wurtzite GaN (P63mc), As on N's site next to Ca on Ga's site, charge 0, spin 1/2, about C3v symmetry, nucleus: Ga with 4 N at 1.92 to 2.02 Å, 5.06 Å from the atom with the most spin, mean of 3 alike by HSE06 (remark: the isotropic part lacks core polarization) → ⁶⁹Ga isotropic hyperfine coupling -4.57 MHz, ⁶⁹Ga anisotropic hyperfine parameter b (A∥ = a + 2b) 0.97 MHz